{"formula": "Ag3BiSe4", "sg": "C2/m", "case": "Sb substituting for Se (next to 4 Ag and 2 Bi), 1 in 16", "xc": "DFT-HSE06", "electronic density of states near the Fermi level (within about 0.4 eV) [states/eV per atom]": 0.301}
{"formula": "Fe5Sc", "sg": "P6/mmm", "xc": "DFT-PBEsol", "mean atomic volume [Å^3/atom]": 12.6}
{"formula": "AgP2F12", "sg": "P-1", "case": "sheet, 2 layers", "xc": "rVV10", "computed band gap [eV]": 0.00}
{"formula": "LaPt3PdB", "sg": "P-31m", "case": "neutral B vacancy, 36-atom cell, from the pure elements", "xc": "DFT-r2SCAN", "E_form [eV]": 0.57}
{"formula": "SnMg4Sr2Ge3", "sg": "C222", "xc": "DFT-HSE06", "remark": "doubtful", "electronic density of states near the Fermi level (within about 0.4 eV) [states/eV per atom]": 0.146}
{"formula": "Co4UB", "sg": "P6/mmm", "case": "lanthanum incorporated on the uranium sublattice (La_U) (18-fold site), sublattice concentration 1/6", "xc": "DFT (LDA)", "remark": "doubtful", "electronic density of states near the Fermi level (within about 0.4 eV) [states/eV per atom]": 1.247, "spin polarisation near the Fermi level [%]": -24.12, "total magnetic moment per cell [μ_B]": 5.019, "largest local magnetic moment (spin contribution) [μ_B]": 0.915}
{"formula": "(0001) Al4Co2Ir surface", "sg": "R-3m", "case": "19.4 Å slab", "xc": "HSE12s", "remark": "doubtful: it includes the strain energy of another functional's geometry", "surface formation energy [J m-2]": 1.97}
{"formula": "(10-10) HfY2N3 surface", "sg": "P-3m1", "case": "8.6 Å slab", "xc": "DFT-PBEsol", "computed band gap [eV]": 0.00}
{"formula": "Al2Co2Ti", "sg": "I4/mmm", "case": "tin incorporated on the aluminum sublattice (Sn_Al), sublattice concentration 1/10", "xc": "AM05", "electronic density of states near the Fermi level (within about 0.4 eV) [states/eV per atom]": 0.959, "spin polarisation near the Fermi level [%]": -30.77, "total magnetic moment per cell [μ_B]": 13.08, "largest local magnetic moment (spin contribution) [μ_B]": 1.306}
{"formula": "V2CuAl", "sg": "P4/mmm", "case": "neutral Cu-on-V antisite, 32-atom cell", "xc": "DFT-HSE06", "electronic density of states near the Fermi level (within about 0.4 eV) [states/eV per atom]": 0.542}
{"formula": "B1 InN", "case": "magnesium incorporated on the indium sublattice (Mg_In), sublattice concentration 1/16", "xc": "vdW-DF2", "energy of substitution [eV]": -1.79}
{"formula": "(10-11) Sn3Pt2 surface", "sg": "R-3c", "case": "11.1 Å slab", "xc": "DFT-HSE06", "computed band gap [eV]": 0.00}